Computed values

Q: What does LDA give for the neutral Cl vacancy (site 1 of 3) in potassium manganese trichloride (space group P-1) (30 atoms per supercell) (remark: doubtful: the moment doesn't fit the electron count, so bands are partly filled on this k-mesh)?
A: The net spin moment of the cell is 0.680 μB and the largest spin moment on one atom is 4.471 μB.

Task: estimate the Hartree-Fock result for Ga substituting for Hg (site 1 of 2) in Cd5Hg3Te8 (space group Fmm2) (1 in 6) (remark: doubtful).
Answer: net spin moment of the cell 1 μB

Task: estimate the DSH result for Y at the Nb position in palmierite-type Ba3Nb2O8 (1/4 substitution).
Answer: net spin moment of the cell 2 μB and largest spin moment on one atom 0.638 μB

Q: What does TASK give for Bi substituting for Ca in CaMnF5 (space group C2/c) (1 in 4) (remark: not the ground state)?
A: The net spin moment of the cell is 17 μB and the largest spin moment on one atom is 4.122 μB.

Q: What does HISS give for the neutral O vacancy in CaCoTeO6 (space group P312) (27 atoms per supercell)?
A: The net spin moment of the cell is 3 μB and the largest spin moment on one atom is 1.709 μB.

Task: estimate the SOGGA result for Bi at the S position (site 3 of 3) in copper zinc tin sulfide (space group Pmn21) (1/16 substitution).
Answer: net spin moment of the cell 0.978 μB and largest spin moment on one atom 0.201 μB

Q: What does r2SCAN give for Ni at the Rh position in RhAsS (space group Pca21) (1/8 substitution)?
A: The net spin moment of the cell is 1 μB and the largest spin moment on one atom is 0.618 μB.

Q: What does r2SCAN+rVV10 give for Ga at the W position in strontium tungsten oxide (space group C2/c) (1/4 substitution)?
A: The net spin moment of the cell is 3 μB and the largest spin moment on one atom is 0.732 μB.

Task: estimate the TASK result for a neutral Te vacancy (next to 3 Cd and 3 Pb) in Pb2CdTe3 (space group P-3m1) (24-atom cell).
Answer: net spin moment of the cell 0.014 μB and largest spin moment on one atom 0.001 μB

Q: What does LDA give for Bi substituting for Mn in InMnF3 (space group P-1) (1 in 6) (remark: not the ground state)?
A: The net spin moment of the cell is 24.09 μB and the largest spin moment on one atom is 4.843 μB.

Task: estimate the r2SCAN result for In at the Ir position in Ca4IrO6 (space group R-3c) (1/4 substitution).
Answer: net spin moment of the cell 4 μB and largest spin moment on one atom 0.672 μB

Task: estimate the PBEsol result for Pb at the Ag position (8-fold site) in Rb2Ag4S3 (space group C2/m) (Pb doping level: 12.5%) (remark: doubtful).
Answer: net spin moment of the cell 0.183 μB and largest spin moment on one atom 0.026 μB

Task: estimate the AM05 result for Sn at the Sb position (site 6 of 7) in ordered In0.25Al0.75As0.125Sb0.875 (space group P3m1) (1/28 substitution) (remark: doubtful).
Answer: net spin moment of the cell 0.000 μB and largest spin moment on one atom 0.000 μB

Task: estimate the MS1 result for Sb at the S position (site 1 of 3) in orpiment (diarsenic trisulfide) (space group P21/c) (1/24 substitution).
Answer: net spin moment of the cell 1 μB and largest spin moment on one atom 0.292 μB

Task: estimate the r2SCAN result for the neutral O vacancy (site 3 of 4) in MgV3O4F4 (space group Pm) (24 atoms per supercell).
Answer: net spin moment of the cell 12 μB and largest spin moment on one atom 2.090 μB

Task: estimate the r2SCAN+rVV10 result for neutral antisite Na on the La sublattice in NaSr2LaS4 (space group P2/m) (32 atoms per supercell) (remark: doubtful: the moment doesn't fit the electron count, so bands are partly filled on this k-mesh).
Answer: net spin moment of the cell 1.678 μB and largest spin moment on one atom 0.292 μB